Within HSE06 hybrid DFT, SrMnZrN3 (001) in P2_1/m, monoclinic (14.6 Å thin film) (remark: doubtful: it includes the strain energy of another functional's geometry) is found to have a γ_surf of 1.40 J/m^2.
Within rev-vdW-DF2, WSi (001) in P4/nmm, tetragonal (11.2 Å thin film) (remark: doubtful: it includes the strain energy of another functional's geometry) is found to have a γ_surf of 4.43 J/m^2.